crystal	space group	theory	formation energy [eV per atom]
Zr4Os2N	Fd-3m	r²SCAN	-0.9